Computed values

At the TASK on r2SCAN geometries level, heavily aluminum-doped 3C-SiC (F-43m, doping concentration 3.0×10²¹ cm⁻³, 6.25% C-site substitution) (regularly spaced neutral dopants, constrained to the pristine r2SCAN cell, no SO coupling) (remark: not checked against measurements; its carriers are neither clearly free nor bound; the valence band edge is ill-defined) shows a computed mean energy of the second-lowest minority-spin impurity band in the gap (above the valence band edge) of 1.44 eV, a computed bottom of the second-lowest minority-spin impurity band in the gap (above the valence band edge) of 1.04 eV, a computed top of the second-lowest minority-spin impurity band in the gap (above the valence band edge) of 1.82 eV, a filling of the second-lowest minority-spin impurity band in the gap of 53 %, a share on Al of the second-lowest minority-spin impurity band in the gap of 20 % and a proportion of the second-lowest in-gap impurity band localised on the neighbours of Al (minority spin) of 30 %.
According to TASK on r2SCAN geometries, 3C-SiC (F-43m) with Al on 3.12% of the C sites (1.5×10²¹ cm⁻³) (periodic array of neutral dopants, at the undoped r2SCAN lattice, no spin-orbit coupling) (remark: not checked against measurements; the valence band edge is ill-defined) has a computed mean energy of the second-lowest minority-spin impurity band in the gap (above the valence band edge) of 1.43 eV, a computed bottom of the second-lowest minority-spin impurity band in the gap (above the valence band edge) of 1.32 eV, a computed top of the second-lowest minority-spin impurity band in the gap (above the valence band edge) of 1.61 eV, a filling of the second-lowest minority-spin impurity band in the gap of 52 %, a share on Al of the second-lowest minority-spin impurity band in the gap of 20 % and a proportion of the second-lowest in-gap impurity band localised on the neighbours of Al (minority spin) of 30 %.
According to LAK on r2SCAN geometries, the 4H polytype of SiC (P6₃mc) with gallium substituted for 6.25% of its carbon atoms (3.0×10²¹ dopants per cm³) (neutral dopant in a periodic supercell, hexagonal site with 4 Si neighbors, undoped r2SCAN lattice parameters, 3m site symmetry, without SOC) (remark: not checked against measurements; another form is close in energy, and other methods may prefer it; the valence band edge is ill-defined) has a computed mean energy of the second-lowest minority-spin impurity band in the gap (above the valence band edge) of 1.09 eV, a computed bottom of the second-lowest minority-spin impurity band in the gap (above the valence band edge) of 0.59 eV, a computed top of the second-lowest minority-spin impurity band in the gap (above the valence band edge) of 2.68 eV, a filling of the second-lowest minority-spin impurity band in the gap of 83 %, a share on Ga of the second-lowest minority-spin impurity band in the gap of 33 % and a proportion of the second-lowest in-gap impurity band localised on the neighbours of Ga (minority spin) of 28 %.
According to LAK on r2SCAN geometries, the 4H polytype of SiC (P6₃mc) with aluminum substituted for 2.78% of its carbon atoms (1.3×10²¹ dopants per cm³) (neutral impurity under periodic boundary conditions, cubic-like (k) site surrounded by 4 Si, site-symmetry group 3m, cell held at the undoped r2SCAN lattice, without spin-orbit coupling) (remark: not checked against measurements; another form is close in energy, and other methods may prefer it) has a computed mean energy of the second-lowest minority-spin impurity band in the gap (above the valence band edge) of 1.42 eV, a computed bottom of the second-lowest minority-spin impurity band in the gap (above the valence band edge) of 1.11 eV, a computed top of the second-lowest minority-spin impurity band in the gap (above the valence band edge) of 2.05 eV, a filling of the second-lowest minority-spin impurity band in the gap of 81 %, a share on Al of the second-lowest minority-spin impurity band in the gap of 22 % and a proportion of the second-lowest in-gap impurity band localised on the neighbours of Al (minority spin) of 32 %.